Simulation summary

| compound | space group | system | functional | remark | result |
|---|---|---|---|---|---|
| one Sr atom on free-standing monolayer 1H-WS2 with O in place of one S of the upper face | - | - | HSE06+rVV10 on r2SCAN+rVV10 geometries | not checked against measurements; assumes that the spin changes freely | permeation barrier through the sheet from the upper side, relative to the adsorption site where the atom lands 9.07 eV; bottom-to-top penetration barrier (Eb) from the as-landed adsorbed state 8.31 eV |
| gaseous LaCp2(SiH3)⁻ | - | doublet, anion of: bis(cyclopentadienyl)(silyl)lanthanum | ωB97X-D3(BJ) | - | energy of zero-point vibrations 5.173 eV |
| pre-abstraction complex for In(CH₃)₃ + O → In(CH₂)(CH₃)₂ + OH (gas phase) | - | triplet | ωB97X-D3(BJ) | - | S_rel (298 K, 1 bar, separated reactants as zero) -102.2 J/(mol K); bond length d_In–O of the additional bond between the two reacting species 2.04 Å; Mayer bond order (MBO) of the additional In–O bond linking the reactants 0.88; total Hirshfeld charge of the reactant 1 fragment 0.36 e; fragment spin population of reactant 1 1.01 |
| bare WC(0001), ending in W | - | ordered monolayer of the carboxylic acid C9H18O2 (R-COOH → RCOO* + ½ H2, R = octyl), 3.9 molecules per nm², 2 per cell | r2SCAN+rVV10 on rev-vdW-DF2 geometries | this kind of calculation missed its lab check; such changes were mostly too negative; a carboxylate has bent over, and binds through its carbon too | ΔΦ -1.55 eV |
| In-Zn-O in the amorphous phase (In:Zn at. ratio 1:5) | - | In atom (bonded to 4 O at 2.03 to 2.10 Å), defect-free, quenched sample 6 | r2SCAN with semicore states | such values missed their lab check, which had only other elements; a learned potential made the glass | C_Q (e²qQ/h) of ¹¹⁵In 265 MHz |
| InGaZnO₄ in non-crystalline form | - | reaction Ga-O + H2O → Ga-OH + H-O of one molecule with one Ga-O bond, at one 1.87 Å bond picked as typical, with the attacked Ga bonded to 5 O, and the leaving O to 1 Ga, 2 Zn and 1 In at angles of 103°, 106° and 131° to the bond | transition-state theory on r2SCAN+rVV10 | not checked against measurements; a learned potential made the glass; other bonds change too; includes the molecule's move from another atom, where it may react more easily; rough, as the saddle's unstable mode wasn't resolved; the attacked bond doesn't fully break; no tunnelling or back reaction | lg A at 25 °C (prefactor A in s⁻¹, incl. ZPVE contribution) 12.5; lg A at 400 °C (prefactor A in s⁻¹, incl. ZPVE contribution) 12.5; lg A at 900 °C (prefactor A in s⁻¹, incl. ZPVE contribution) 12.5 |
| polar orthorhombic (Pca21) Hf0.5Zr0.5O2 with Lu on 6.25% of the cation sites and compensating vacancies on 1.56% of the O sites | - | (111) film at -2% biaxial strain, one quasi-random Hf15Zr15Lu2O63 cell, uniform polarization reversal through the tetragonal structure | DFT-LDA | the same calculation in r2SCAN+rVV10 missed its lab check; real films switch at far lower fields | intrinsic switching field from the maximum slope of the energy path, forward 8.2 MV/cm; ideal coercive field from the steepest point of the switching energy profile, backward 8.0 MV/cm |
| In-Ga-O in the amorphous phase (In:Ga at. ratio 1:5) | - | O atom (neighbours Ga at 1.86 Å (which has 4 O), Ga at 1.91 Å (4 O), Ga at 1.94 Å (4 O); 2.72 Å from the defect) at an O vacancy with one H 3.0 Å away (charge -1; as H on metal; the missing O was bonded to 3 Ga; the metals nearest to the vacant site are Ga at 1.4 Å, Ga at 1.7 Å, Ga at 2.2 Å, Ga at 3.5 Å and Ga at 3.5 Å) | r²SCAN | such values missed their lab check; a learned potential made the glass; metals trap two of the electrons, and in HSE06 such forms are almost never as stable as charge +1; includes a lasting rearrangement of the glass | ¹⁷O C_Q 6.55 MHz; electric field gradient asymmetry parameter 0.22 |
| monoclinic hafnia | - | fluorine replacing oxygen adjacent to barium replacing hafnium (F_O–Ba_Hf), charge -1, on the O site with 3 Hf at 2.04 to 2.14 Å, atom: Hf with 6 O at 2.04 to 2.21 Å and 1 F at 2.05 Å, 2.1 Å from the defect | r²SCAN | - | net Bader charge on Hf in the ground state 2.65 e; Hf Bader charge variation ΔQ with respect to the perfect lattice 0.00 e |
| p(2×1)-O/W(110) (0.5 ML, threefold hollow) | - | C atom (in C6H18HfN3; bonded to 3 H and N; one of 6 alike) of the adsorbed product of the step Hf(NMe2)4 → Hf(NMe2)3* + NMe2*, coverage 0.88 per nm² | PBEsol ΔSCF on r2SCAN+rVV10 geometries | not checked against measurements; the product may have lower forms | core-level C 1s binding-energy shift (relative to C bonded to 3 H and N in gaseous Hf(NMe2)4, a mean over 8 such atoms, after adding the adsorbate-free surface's work function) -0.48 eV |
| GaAlSb2 | P-4m2 | As on Ga's site, an ordered alloy | r2SCAN+rVV10 with HSE06 band edges | a charge may not be stable; spin-orbit coupling matters here, and is left out | charge-state transition level (+2/+1) referenced to the VBM 0.13 eV; charge-state transition level (+2/+1) under the CBM 0.96 eV |
| Ru(0001) (clean) | - | band of the antisymmetric deformation of CH3 bonded to N (mixed with the umbrella of CH3 bonded to N; the higher in wavenumber of 2 such; 16 modes per cell) at the reacting site after the step Ta(NMe2)5 → Ta(NMe2)4* + NMe2*, 1.0 nm² cell | rev-vdW-DF2 | not checked against measurements; the product may have lower forms | IR band intensity per simulation cell (electric field along the surface normal) 8.6 km/mol |